Computed values

DFT (PBEsol) predicts that the iron aluminum hydride Fe3AlH in Pm-3m, No. 221 (uniaxial strain ∥ [110]: -2.4%, transverse dimensions constant) has a mean nearest-neighbor separation of 1.943 Å, a minimum distance from Al to its nearest neighbors of 2.508 Å and a largest Al–ligand distance in the first coordination shell of 2.570 Å.
DFT (PBEsol) gives Al2PAs in Cm, No. 8 (using the Ga2PAs cell parameters) a mean nearest-neighbor separation of 2.380 Å and an avg. NN distance at the Al site (4 neighbors) of 2.402 Å.
DFT (PBEsol) predicts that the erbium cobalt gold boride ErCoAuB2 in I-4m2, No. 119 (using the ErCoCuB2 cell parameters) has a mean nearest-neighbor separation of 2.102 Å and an avg. NN distance at the Au site (4 neighbors) of 2.216 Å.
DFT (PBE) predicts that the bismuth gallium oxide BiGaO3 in P63/mmc, No. 194 (using the LuGaO3 cell parameters) has a mean nearest-neighbor separation of 1.953 Å and an avg. NN distance at the Bi site (6 neighbors) of 2.280 Å.
DFT (PBEsol) gives the magnesium beryllium zinc sulfide MgBeZn2S4 in R3m, No. 160 (uniaxial strain ∥ [1-100]: +2.4%, transverse dimensions constant) a mean nearest-neighbor separation of 2.261 Å, a minimum distance from Be to its nearest neighbors of 2.084 Å and a largest Be–ligand distance in the first coordination shell of 2.309 Å.
DFT (PBEsol) predicts that wurtzite lithium bromide (uniaxial strain ∥ [1-100]: -4.5%, transverse dimensions constant) has a mean nearest-neighbor separation of 2.472 Å, a minimum distance from Li to its nearest neighbors of 2.472 Å and a largest Li–ligand distance in the first coordination shell of 2.487 Å.
DFT (r2SCAN) gives an isolated sheet of ReSSe (using the WSSe cell parameters) a mean nearest-neighbor separation of 2.428 Å, a z_max − z_min of the atomic positions of 3.171 Å and an avg. NN distance at the Re site (6 neighbors) of 2.458 Å.
DFT (PBE) gives the titanium bismuth scandium oxide TiBiSc2O6 in R3, No. 146 (using the TiBiFe2O6 cell parameters) a mean nearest-neighbor separation of 2.014 Å and an avg. NN distance at the Sc site (6 neighbors) of 2.095 Å.
DFT (PBEsol) gives Ru2IrNi in Pmm2 (+1.5% uniaxial strain along [100], other dimensions held) a mean nearest-neighbor separation of 2.579 Å, a minimum distance from Ir to its nearest neighbors of 2.566 Å and a largest Ir–ligand distance in the first coordination shell of 2.724 Å.
DFT (PBE) gives a sheet of Nb3Se2S4 a mean nearest-neighbor separation of 2.510 Å, a z_max − z_min of the atomic positions of 3.485 Å, an a-axis length of 5.867 Å and an avg. NN distance at the Nb site (6 neighbors) of 2.528 Å.
DFT (PBE) predicts that the lead titanium tantalum oxide Pb2TiTaO6 in P4/mmm, No. 123 (uniaxial strain ∥ [110]: +1.6%, transverse dimensions constant) has a mean nearest-neighbor separation of 2.167 Å, a minimum distance from Ti to its nearest neighbors of 2.033 Å and a largest Ti–ligand distance in the first coordination shell of 2.034 Å.
DFT (PBEsol) predicts that SnWS2Te2 in Imm2, No. 44 (ε_biax = +1% in the (100) plane, all other strains zero) has a mean nearest-neighbor separation of 2.555 Å, a minimum distance from Sn to its nearest neighbors of 2.634 Å and a largest Sn–ligand distance in the first coordination shell of 3.115 Å.
PBE+D3(BJ) gives V2S3Te in P3m1, No. 156 (using the Mo2S3Te cell parameters) a mean nearest-neighbor separation of 2.406 Å and an avg. NN distance at the V site (6 neighbors) of 2.439 Å.
DFT (PBEsol) predicts that CaFeF4 in I4/mcm (+2.4% biaxial strain in the (001) plane, other dimensions held) has a mean nearest-neighbor separation of 2.038 Å, a minimum distance from Fe to its nearest neighbors of 1.970 Å and a largest Fe–ligand distance in the first coordination shell of 1.970 Å.
DFT (PBE) gives Ni4GeSi3 in Pm, No. 6 (under +1.12% shear between [001] and [100]) a mean nearest-neighbor separation of 2.304 Å, a minimum distance from Si to its nearest neighbors of 2.282 Å and a largest Si–ligand distance in the first coordination shell of 2.757 Å.
DFT (PBEsol) predicts that NbO2 in P42/mnm (on the lattice of VO2) has a mean nearest-neighbor separation of 1.868 Å and an avg. NN distance at the Nb site (6 neighbors) of 1.915 Å.